Pt2PdSi4 [R-3m] by DFT (PBEsol) -> cell volume per atom 15.8 A^3/atom